DFT results

With DFT (r2SCAN), we obtain for MgS in No. 216 a net magnetic moment of 0.00 μB per atom.

Experiment gives KAlH4 (phase not stated) a density of 1.28 g/cm³ (experimental density, tetragonal). With DFT (PBE), we obtain for KAlH4 in I41/a a density of 1.24 g/cm³, an energy above competing phases of -74 meV/atom and a cohesive energy of 2.43 eV/atom.